First-principles data

We ran r2SCAN on BaBiF₇ (#205) and found that its second-order elastic constant C11 is 68.5 GPa, its second-order elastic constant C12 is 41.8 GPa and its second-order elastic constant C44 is 31.6 GPa.
We ran r2SCAN on Ba₃F₁₆Mg₄Sr (#8) and found that its second-order elastic constant C46 is -11.1 GPa.